## near-interface C dangling bond (top-layer C_Si, three C–C back bonds) in model 4 of polar-face 4H-SiC/SiO2, 0.9 Å into the 4H-SiC from interface 1, the Si face, (0001), of 4H-SiC against SiO2, total charge 0, reaction: C-H → bare C + H in a nearby bond
RPBE results
remark: one path at one site in one model; the same calculation in HSE06 missed its lab check
E_TS − E_IS: 4.36 eV

## threefold-coordinated Si atom bonded to two Ge and one Si close to the interface between a HfO2/SiO2 bilayer and Si0.75Ge0.25(001) epitaxially strained to Si, 0.6 Å into the Si0.75Ge0.25 from interface 4, the lower (001) face of Si0.75Ge0.25 against SiO2, total charge 0, reaction: Si-F + H2O → Si-OH + HF
DFT (r2SCAN) results
remark: one path at one site in one model; not checked against measurements
E_TS − E_IS: 1.60 eV
reverse reaction barrier: 1.33 eV
ΔE_rxn: 0.27 eV

## Si DB backed by three Si atoms near the Si(001)/SiO2 interface, interface model 3, 0.8 Å into the Si from interface 2, total charge +1, reaction: Si-H + H in a bond of the channel → bare Si + H2
HISS results
remark: one path at one site in one model; the H2 is bound to the site; the reactants have a lower arrangement; the same calculation in HSE06 missed its lab check
E_TS − E_IS: 0.99 eV
ΔE_rxn: 0.56 eV

## an N dangling bond (backed by two Si) near the interface of Si3N4 on the polar faces of GaN, 2.4 Å into the amorphous Si3N4 from interface 2, the N face, (000-1), of GaN against Si3N4, total charge 0, reaction: N• + H2 → N-H + H
hybrid DFT (HSE06) results
remark: one path at one site in one model; the released atom ends up bonded, not free; not checked against measurements
E_TS − E_IS: 0.94 eV